First-principles data

When Cs$_2$SrTa$_2$O$_7$ (space group I4/mmm) is calculated with r2SCAN+rVV10, the D$_{calc}$ is 7.21 g/cc and the cohesive energy (E$_{coh}$) is 6.37 eV/atom.
When PrClF$_2$ (space group P2$_1$/m) is calculated with r2SCAN+rVV10, the D$_{calc}$ is 4.99 g/cc and the energy above the convex hull of competing phases is 13 meV per atom.
When Ni$_3$Cu$_2$Pb (space group P4/nmm) is calculated with r2SCAN meta-GGA, the D$_{calc}$ is 9.83 g/cc, the energy above the convex hull of competing phases is 87 meV per atom, the cohesive energy (E$_{coh}$) is 4.01 eV/atom and the electronic DOS g(E$_F$) is 0.67 per eV per atom.
When Y$_7$Ga$_{16}$Sb (space group P6/mmm) is calculated with r2SCAN meta-GGA, the D$_{calc}$ is 6.13 g/cc, the energy above the convex hull of competing phases is 88 meV per atom, the cohesive energy (E$_{coh}$) is 3.82 eV/atom and the electronic DOS g(E$_F$) is 0.38 per eV per atom.
When Heusler Pd2TiSn (space group Fm-3m) is calculated with r2SCAN meta-GGA, the D$_{calc}$ is 9.52 g/cc, the energy above the convex hull of competing phases is 25 meV per atom, the cohesive energy (E$_{coh}$) is 4.62 eV/atom and the electronic DOS g(E$_F$) is 0.57 per eV per atom.
We ran r2SCAN+rVV10 on Bi$_4$Si$_3$S$_{12}$ (space group I$\bar{4}$3d) and found that its D$_{calc}$ is 4.64 g/cc, its energy above the convex hull of competing phases is 137 meV per atom and its cohesive energy (E$_{coh}$) is 3.68 eV/atom.
When ordered Sr$_{0.5}$Ca$_{0.5}$O$_2$H (space group C2/m) is calculated with r2SCAN meta-GGA, the D$_{calc}$ is 3.17 g/cc, the energy above the convex hull of competing phases is 33 meV per atom and the cohesive energy (E$_{coh}$) is 4.50 eV/atom.
We ran r2SCAN meta-GGA on TaFeCo (space group Imma) and found that its D$_{calc}$ is 12.53 g/cc, its energy above the convex hull of competing phases is 87 meV per atom, its cohesive energy (E$_{coh}$) is 5.87 eV/atom and its electronic DOS g(E$_F$) is 1.13 per eV per atom.